DFT results

SCAN+rVV10 gives Sc6PtSe2 [P-62m] a density of states N(E) averaged over approximately E_F ± 0.2 eV of 1.088 states/eV per atom.
PET-OMat-S (machine-learned potential) predicts that Hf6ScGaN [P3m1] has a minimum optical phonon frequency ω_min at the Γ point (imaginary modes negative) of 54.13 cm⁻¹.
r²SCAN predicts that V6CrRu [Cmmm] has an E_f of -0.2 eV per atom.
PET-OMat-S (machine-learned potential) gives La2Co17 [R-3m] an E_f of 0.0 eV per atom.
rev-vdW-DF2 predicts that Ga2Al3B3N8 [P-6m2] has a lowest photon energy hν with α ≥ 10 μm⁻¹ of 3.013 eV, an optical reflectivity at a wavelength of 589 nm of 17.66 %, a refractive index at a wavelength of 589 nm of 2.447, an extinction coefficient at 589 nm of 0.065, a refractive index at a wavelength of 193 nm of 1.533 and an extinction coefficient at 193 nm of 1.152.
r²SCAN gives Mg2BeCd3S6 [P3m1] an average volume per atom of 23 Å³ per atom.
LAK predicts that SrPdCuGe2 [I-4m2] (remark: doubtful: it includes the strain energy of another functional's geometry) has an E_f of -0.5 eV per atom.
PBEsol+SOC predicts that CuAg [P2_1/m] has a density of states N(E) averaged over approximately E_F ± 0.2 eV of 0.298 states/eV per atom.
TPSS gives HfTaAl [P6_3/mmc] (on the lattice of HfZrAl) (remark: doubtful) a density of states N(E) averaged over approximately E_F ± 0.2 eV of 0.480 states/eV per atom.
mBJ predicts that MgGa2GeN4 [Pmm2] has a CBM effective mass of 0.26 mₑ.
r²SCAN gives TaNO [C2/m] (+1.6% biaxial strain in the (100) plane, other dimensions held) a CBM effective mass of 1.37 mₑ.
GGA-PBEsol predicts that Zr4In2AlGa [Cmmm] (-2% biaxial strain in the (001) plane) has an average in-plane stress (σ_xx + σ_yy)/2 (tensile > 0) of -4.017 GPa.